First-principles data

| compound | system | method | remark | initial-state energy relative to the isolated neutral passivated site and gas-phase H2 [eV] | ETS − [E(neutral passivated site) + E(H2, gas)] [eV] | final-state energy relative to the isolated neutral passivated site and gas-phase H2 [eV] |
|---|---|---|---|---|---|---|
| Si₂Ge≡Ge• centre near the SiO2/relaxed Si0.5Ge0.5(001) interface | 0.5 Å into the Si0.5Ge0.5 from interface 2, total charge 0, reaction: Ge-H + H′2 → Ge-H′ + HH′ | RPBE | one path at one site in one model; the same calculation in HSE06 missed its lab check | 0.61 | 2.53 | 0.61 |